Computed values

compound	case	theory	remark	intrinsic-atomic-orbital (IAO) charge of Zn (ground state) [e]
amorphous HfO$_{2}$/amorphous InGaZnO$_{4}$ heterostructure	Zn atom (bonded to 5 O at 1.96 to 2.27 Å; 2.7 Å from the defect's centre; 0.3 Å into the amorphous InGaZnO4 from the interface) at an O vacancy with added H (charge +3; 0.2 Å into the amorphous InGaZnO4 from the interface) in a stack	HSE06	one small model of the interface; includes a wider rearrangement of the stack; atoms move off their sites; the passivant doesn't stay bonded at the defect	1.53
amorphous HfO$_{2}$/amorphous In$_{3}$GaZn$_{2}$O$_{8}$ heterostructure	Zn atom (bonded to 4 O at 1.90 to 2.07 Å; 6.1 Å into the amorphous In3GaZn2O8 from the interface) in a stack	HSE06	one small model of the interface	1.52